First-principles data

## BaSrTe2 in R3m
LDA results
volume: 37.8 Å³/atom